Simulation summary

a-SiO2 with an OH site density of 4.1 sites/nm², reaction [C4H9O3P]H* + MoCl5 → [C4H9O3P]MoCl4* + HCl at a full inhibitor layer of butylphosphonic acid (bound by BuPO3H2 + OH* → PC4H10O3* + H2O; 3.4 per nm²), less one molecule per cell,, simulation cell cross-section 1.45 nm²; HSE06-D3(BJ)//r2SCAN+rVV10 (remark: not checked against measurements; a chelated product may be lower; one patch of a glass that a learned potential made; the slab has a lower form); reaction energy including product desorption, relative to the separated reactants -0.20 eV
amorphous HfO2 with 6.7 OH per nm², N atom (bonded to N, and to Hf of the surface) of intact adsorbed N2O, coverage 0.84 per nm²; r2SCAN on r2SCAN+rVV10 geometries (remark: one small patch, and a learned potential made the glass); Bader effective charge of nitrogen in the ground state 0.33 e
dissociation of adsorbed CF3 into adsorbed CF2 and F on Cu(111); r2SCAN+rVV10//rev-vdW-DF2 (remark: the same calculation in rev-vdW-DF2 missed its lab check); forward barrier E_a,fwd, referenced to the adsorbed reactant 0.36 eV
InGaZnO4 (amorphous), Zn atom (bonded to 5 O at 1.94 to 2.33 Å), melt-quench model no. 1, without defects; r²SCAN (remark: such values missed their lab check; a learned potential made the glass); C_Q(⁶⁷Zn) -18.0 MHz; quadrupolar asymmetry parameter η_Q 0.34